Simulation summary

Formula	Symmetry	Case	Method	Result
AlGa2In5N8	P3m1, trigonal	[1-100], [11-20] shear strain component = +3.38%	HSE06	calculated minimum direct band gap 1.200 eV; total energy per atom referenced to zero strain 3.576 meV/atom; shearing stress (τ) 2.450 GPa
CFN	I4mm, tetragonal	at p = 4 GPa	HSE06+D3	calculated minimum direct band gap 8.145 eV
Ca4H6BrCl	C2/m, monoclinic	under uniaxial strain of +3% in the [010] direction	SCAN	calculated minimum direct band gap 2.352 eV
ScIn3AlN5	Imm2	+3% biaxial strain in the (001) plane	r2SCAN	calculated minimum direct band gap 0.960 eV